1. W3Ga in Pm-3n: r²SCAN density of electronic states g(E) within roughly 0.4 eV on either side of the Fermi level 0.372 states/eV per atom
2. CuGe2As3 in #8, sulfur incorporated on the arsenic sublattice (S_As) (next to 2 Cu and 2 Ge), 1 out of 15: r²SCAN density of electronic states g(E) within roughly 0.4 eV on either side of the Fermi level 0.171 states/eV per atom
3. Ba2CuO3 in #71, yttrium incorporated on the barium sublattice (Y_Ba), 10% Y substitution: r²SCAN cell parameter a 3.701 Å, unit-cell parameter b 4.040 Å, c-axis length 13.38 Å, average of the 7 shortest interatomic distances from the doping site 2.437 Å, ΔV_atom/V_atom -2.042 %
4. LiBa3Ru2O9 in #164, neutral lithium self-interstitial (Li_i), pure-element reservoirs, 30-atom supercell: PBEsol formation energy -1.11 eV
5. Ti6N2O in #162, neutral titanium vacancy (V_Ti), periodic cell with 27 atoms: LDA density of electronic states g(E) within roughly 0.4 eV on either side of the Fermi level 0.778 states/eV per atom
6. Ca2ScAgTe4 in #10: HSE06 bulk elastic modulus 47 GPa
7. Sn2Si6C5Ge3 in Pm, neutral Ge-on-Sn antisite (next to 3 C and 1 Ge), 32-atom cell: r²SCAN mean radial shift ⟨Δr⟩ of the defect's first neighbours (negative if inward) -0.093 Å, maximum host-atom displacement Δr_max 0.182 Å
8. In4NPAs2 in #111, neutral nitrogen vacancy (V_N), periodic cell with 32 atoms: r2SCAN+D3(BJ)-ATM density of electronic states g(E) within roughly 0.4 eV on either side of the Fermi level 0.139 states/eV per atom
9. RhGa4(001) surface in #114, 13.0 Å thin film: r²SCAN surface formation energy 1.08 J/m2
10. Sc2RhZn in #225: PBEsol enthalpy of formation -0.66 eV per atom
11. Ba2Rh in #164, neutral carbon in an interstitial position (C_i), periodic cell with 36 atoms: HSE06 density of electronic states g(E) within roughly 0.4 eV on either side of the Fermi level 0.517 states/eV per atom
12. ordered YAs0.2Sb0.8(001) surface in #139, 15.1 Å thin film: r²SCAN electron work function 4.05 eV